HSE06-D3(BJ)//r2SCAN+rVV10 run on amorphous Si3N4 with 4.3 NH2 and 4.3 NH per nm², reaction [C2H3O2]* + HfI4 → I* + [C2H3O2]HfI3 at a full inhibitor layer of acetic acid (bound by AcOH + NH2* → C2H3O2* + NH3; 4.3 per nm²), less one molecule per cell,, 1.16 nm² cell (remark: not checked against measurements; its edge-sharing tetrahedra may be unusually reactive; one patch of a glass that a learned potential made; the slab has a lower form) finished: transition-state level, with the zero of energy at the separated reactants = 0.52 eV, Ea from the adsorbed state = 2.76 eV, reaction energy to the adsorbed products, relative to the separated reactants = -1.10 eV, reaction energy to the fully separated products, referenced to the separated reactants = 0.03 eV
HSE06-D3(BJ)//r2SCAN+rVV10 run on amorphous SiO2 with 4.1 OH per nm², reaction O-H* + Hf(MeCp)2Me(OMe) → O-Hf(MeCp)2Me* + MeOH (Hf(MeCp)2Me(OMe) = methoxo(methyl)bis(methylcyclopentadienyl)hafnium) at a full inhibitor layer of butylphosphonic acid (bound by BuPO3H2 + OH* → PC4H10O3* + H2O; 3.4 per nm²), less one molecule per cell,, 1.45 nm² cell (remark: not checked against measurements; a spectator ligand has slipped on or left its metal; from a constrained structure, not a true saddle; one patch of a glass that a learned potential made; the slab has a lower form) finished: transition-state level, with the zero of energy at the separated reactants = 0.53 eV, Ea from the adsorbed state = 1.52 eV, ΔETS = ETS(with inhibitor) − ETS(without inhibitor), best site on each surface = 1.47 eV
optB88-vdW//r2SCAN+rVV10 run on bare TiN(100) slab, reaction Mo(PhEt)2 → C16H19Mo* + H* (by C-H scission, on the surface's metal atoms; Mo(PhEt)2 = bis(ethylbenzene)molybdenum), 1.16 nm² cell (remark: r2SCAN+rVV10 missed its lab check on barriers; a structure isn't fully relaxed; crowded by its periodic images) finished: transition-state level, with the zero of energy at the separated reactants = -0.10 eV
ωB97M-V//r2SCAN+rVV10 run on amorphous HfO2 surface with an OH density of 6.7 nm⁻², reaction O-H* + HfCp2Cl2 → O-Hf(C5H5)2Cl* + HCl (HfCp2Cl2 = dichlorobis(cyclopentadienyl)hafnium) at a full inhibitor layer of acetic acid (bound by AcOH + OH* → C2H3O2* + H2O; 6.7 per nm²), less one molecule per cell,, 1.19 nm² cell (remark: not checked against measurements; a lower path may exist; a surface atom is drawn up, over an unknown barrier; an unconfirmed saddle; one patch of a glass that a learned potential made) finished: transition-state level, with the zero of energy at the separated reactants = 1.02 eV, Ea from the adsorbed state = 1.90 eV, ΔETS = ETS(with inhibitor) − ETS(without inhibitor), best site on each surface = 1.64 eV
optB88-vdW//r2SCAN+rVV10 run on bare Mo(110), reaction Ru(EtCp)2 → C14H17Ru* + H* (by C-H scission; Ru(EtCp)2 = bis(ethylcyclopentadienyl)ruthenium) at a full inhibitor layer of butanal (bound by butanal → C4H7O* + ½ H2; 5.9 per nm²), less one molecule per cell,, 1.54 nm² cell (remark: not checked against measurements) finished: transition-state level, with the zero of energy at the separated reactants = 1.18 eV, Ea from the adsorbed state = 2.08 eV, ΔETS = ETS(with inhibitor) − ETS(without inhibitor), best site on each surface = 3.66 eV, reaction energy to the adsorbed products, relative to the separated reactants = 0.48 eV
r2SCAN+rVV10 run on bare Si(001)-2×1 surface with one Sb atom buried just below the reaction site, reaction AsH3(g) → AsH2* + H* (dissociative adsorption) at the two atoms of one dimer (bare Si and bare Si), 2.36 nm² cell (remark: this method missed its lab check on barriers) finished: ΔE‡ measured from the infinitely separated reactants = -0.32 eV, barrier for the reverse reaction = 1.96 eV
optB88-vdW//r2SCAN+rVV10 run on bare (110) face of tungsten, reaction Ru(EtCp)2 → C14H17Ru* + H* (by C-H scission; Ru(EtCp)2 = bis(ethylcyclopentadienyl)ruthenium) at a full inhibitor layer of acetylacetone (enol) (bound by Hacac → C5H7O2* + ½ H2; 2.7 per nm²), less one molecule per cell,, 1.48 nm² cell (remark: not checked against measurements; a spectator ligand has slipped on or left its metal) finished: transition-state level, with the zero of energy at the separated reactants = -0.75 eV, Ea from the adsorbed state = 0.60 eV, ΔETS = ETS(with inhibitor) − ETS(without inhibitor), best site on each surface = 2.37 eV, reaction energy to the adsorbed products, relative to the separated reactants = -1.61 eV
rev-vdW-DF2//r2SCAN+rVV10 run on bare (0001) face of ruthenium, reaction HfCp(NMe2)3 → Hf(C5H5)(NMe2)2* + NMe2* (HfCp(NMe2)3 = (cyclopentadienyl)tris(dimethylamido)hafnium) at a full inhibitor layer of butanoic acid (bound by nPrCOOH → C4H7O2* + ½ H2; 6.3 per nm²), 1.57 nm² cell (remark: not checked against measurements; a surface atom is drawn up, over an unknown barrier; an inhibitor lifts off the surface, over an unknown barrier; from a constrained structure, not a true saddle; includes a rearrangement of the surface; its electronic state is in doubt; the inhibitors move aside, over an unknown barrier) finished: transition-state level, with the zero of energy at the separated reactants = 5.71 eV, Ea from the adsorbed state = 6.24 eV, ΔETS = ETS(with inhibitor) − ETS(without inhibitor), best site on each surface = 7.48 eV
rev-vdW-DF2 on r2SCAN+rVV10 geometries run on methylated silica glass (SiCOH) with equal numbers of methyl groups and Si atoms (simulation cell Si22C22O33H66), reaction Si-O + HCl → Si-Cl + H-O of one molecule with one Si-O bond, at one 1.63 Å bond picked as typical, with the attacked Si bonded to 3 O and 1 C, and the leaving O to 2 Si at an angle of 145° to the bond (remark: barely checked against measurements; the glass is a bond-switching model; probably about 0.2 eV too low, to judge by coupled cluster on molecules) finished: reaction barrier measured from the free molecule and the empty glass = 1.21 eV, E_act with respect to the molecule's most favorable state next to the bond = 1.71 eV
r2SCAN+rVV10 run on amorphous SiN:H containing 20 at.% hydrogen (modeled as Si44N62H26), reaction Si-H + HBr → Si-Br + H2 of one molecule with one Si-H bond, at one 1.48 Å bond picked for a low transition state, with the attacked Si bonded to H at 1.48, N at 1.72, N at 1.73 and N at 1.75 Å, and the leaving H to 1 Si (remark: barely checked against measurements; the glass is a bond-switching model; probably about 0.2 eV too low, to judge by coupled cluster on molecules) finished: reaction barrier measured from the free molecule and the empty glass = 0.77 eV, E_act with respect to the molecule's most favorable state next to the bond = 1.49 eV
PBE0-D3(BJ) on r2SCAN+rVV10 geometries run on Si36N22C28H54 model of a-SiCN:H at 39 at% H, reaction Si-CH3 + H2O → Si-OH + CH4 of one molecule with one Si-CH3 bond, at one 1.86 Å bond picked for a low transition state, with the attacked Si bonded to 3 N and 1 C, and the leaving C to 3 H and 1 Si at angles of 109°, 112° and 113° to the bond (remark: barely checked against measurements; the glass is a bond-switching model; probably about 0.2 eV too low, to judge by coupled cluster on molecules) finished: reaction barrier measured from the free molecule and the empty glass = 1.59 eV, E_act with respect to the molecule's most favorable state next to the bond = 1.94 eV
r2SCAN on r2SCAN+rVV10 geometries run on Si27C18O45H54 model of porous organosilicate glass (SiCOH) with two methyls for every three silicon atoms, reaction Si-O + HF → Si-F + H-O of one molecule with one Si-O bond, at one 1.63 Å bond picked as typical, with the attacked Si bonded to 3 O and 1 C, and the leaving O to 2 Si at an angle of 133° to the bond (remark: barely checked against measurements; the glass is a bond-switching model; probably about 0.2 eV too low, to judge by coupled cluster on molecules) finished: reaction barrier measured from the free molecule and the empty glass = 1.00 eV, E_act with respect to the molecule's most favorable state next to the bond = 1.36 eV
optB88-vdW//r2SCAN+rVV10 run on bare Pt(111), reaction [C5H6O2]H* + MoCl5 → [C5H6O2]MoCl4* + HCl at a full inhibitor layer of acetylacetone (enol) (bound by Hacac → C5H7O2* + ½ H2; 2.4 per nm²), 1.67 nm² cell (remark: not checked against measurements) finished: transition-state level, with the zero of energy at the separated reactants = -0.11 eV, Ea from the adsorbed state = 0.79 eV, reaction energy to the adsorbed products, relative to the separated reactants = -0.55 eV, reaction energy to the fully separated products, referenced to the separated reactants = -0.08 eV
rev-vdW-DF2//r2SCAN+rVV10 run on amorphous WO3 with 4.1 OH per nm² (a model of tungsten's native oxide), reaction MoCl5 → MoCl4* + Cl* at a full inhibitor layer of bis(dimethylamino)dimethylsilane (bound by SiMe2(NMe2)2 + 2 H* → SiC4H13N* + C2H7N; 2.0 per nm²), 1.46 nm² cell (remark: not checked against measurements; from a constrained structure, not a true saddle; one patch of a glass that a learned potential made; other bonds change too; the reference layer relaxed to a lower form) finished: transition-state level, with the zero of energy at the separated reactants = -0.11 eV, ΔETS = ETS(with inhibitor) − ETS(without inhibitor), best site on each surface = 0.44 eV
optB88-vdW//r2SCAN+rVV10 run on bare Cu(111), reaction RuO4 → RuO3* + O* at a full inhibitor layer of ethanol (bound by EtOH → C2H5O* + ½ H2; 4.7 per nm²), 1.48 nm² cell (remark: not checked against measurements; from a constrained structure, not a true saddle; the inhibitors move aside, over an unknown barrier) finished: transition-state level, with the zero of energy at the separated reactants = -2.42 eV, Ea from the adsorbed state = 0.09 eV, ΔETS = ETS(with inhibitor) − ETS(without inhibitor), best site on each surface = -0.53 eV
HSE06-D3(BJ)//r2SCAN+rVV10 run on amorphous Ta2O5 with 4.7 OH per nm², reaction Ru(tmm)(CO)3 → Ru(tmm)(CO)2* + CO (Ru(tmm)(CO)3 = tricarbonyl(trimethylenemethane)ruthenium) at a full inhibitor layer of ethanol (bound by EtOH + OH* → C2H5O* + H2O; 4.7 per nm²), 1.27 nm² cell (remark: not checked against measurements; a surface atom is drawn up, over an unknown barrier; from a constrained structure, not a true saddle; one patch of a glass that a learned potential made; the slab has a lower form) finished: transition-state level, with the zero of energy at the separated reactants = 3.23 eV, Ea from the adsorbed state = 3.77 eV, ΔETS = ETS(with inhibitor) − ETS(without inhibitor), best site on each surface = 2.58 eV